Calculated properties

With PBE0-D3(BJ)/SMD//B3LYP-D4 with no outer waters, we obtain for the reaction [Sn(H2O)5]²⁺ + C6H5O7³⁻ ⇌ [Sn(C6H5O7)(H2O)]⁻ + 4 H2O in aqueous solution (ligand, in any protonation state: citrate) (remark: the same calculation in ωB97M-V/SMD missed its lab check; the method's mean absolute error on like measurements is 8.8 log units) a decadic logarithm of the complexation constant at 25 °C of 30.5.
Calculations on the aqueous equilibrium [Fe(H2O)6]³⁺ + C3H3N2⁻ ⇌ [Fe(C3H4N2)(OH)(H2O)4]²⁺ + H2O (ligand, in any protonation state: imidazole) with LC-ωPBE-D3(BJ)/SMD//B3LYP-D4 with no outer waters (remark: the same calculation in ωB97M-V/SMD missed its lab check; the method's mean absolute error on like measurements is 8.8 log units) yield a decadic logarithm of the complexation constant at 25 °C of 33.0.